Computed values

compound; system; functional; remark; magnetic moment at the Co solute site [μ_B]
Co segregated to the Σ7 (21-30)[0001] symmetric tilt GB in hexagonal close-packed Ru; occupying Ru lattice sites, 1.64 solutes per nm²; DFT (PBEsol); the functionals differ on the solute's moment; 0.92